compound  symmetry  system  functional  remark  result  expt.
Si2CGe  P3m1  point defect Sb_Si (3-fold site), 1/18 substitution  PW91  -  density of states within about 0.4 eV of the Fermi level 0.151 states/eV per atom  -
Ge3Si7  P1  point defect Bi_Ge (site 3 of 3), 1/9 substitution  DFT-LDA  doubtful: the k-points may have missed a band edge, or a crossing of bands  theoretical widest gap near the Fermi level 0.353 eV; theoretical gap between filled and empty levels 0.000 eV  Si0.7Ge0.3 (alloy, amorphous): optical gap 1.55 eV (film, hydrogenated (a-Si1-xGex:H), glow discharge)
WN(11-20) surface  P6_3mc  t_film = 5.8 Å  GGA-PBEsol  -  mean distance to the nearest neighbour 1.954 Å; distance between the film's outermost nuclei 4.504 Å; shortest distance between two atoms 1.913 Å  -
Y2Mn2AlSb(0 1 0) surface  Amm2  t_film = 7.9 Å  GGA-PBEsol  -  density of states within about 0.2 eV of the Fermi level 0.851 states/eV per atom; spin polarisation near the Fermi level -40.27 %; largest spin moment on one atom 3.249 μB  -
HfSnGeSiO8  C2  -  MACE-MPA-0 (machine-learned potential)  -  shear modulus (Hill average) 13.83 GPa; Young's modulus (Hill average) 30.56 GPa; highest zone-centre vibration of the computed cell 958.0 cm⁻¹  -
AuScO2  P6_3/mmc  -  GGA-PBEsol  -  theoretical smallest direct gap 1.930 eV  -
MoTaTe4  P-6m2  neutral Te interstitial, 24-atom cell, from the pure elements  SevenNet-l3i5 (machine-learned potential)  doubtful: it includes the strain energy of another functional's geometry  formation energy 2.27 eV  -
Al4SbPAs2  Pm  neutral point defect P_Sb, 32-atom supercell  GGA-PBEsol  -  mean outward shift of the defect site's first shell of neighbours -0.208 Å; largest shift of a host atom 0.214 Å  -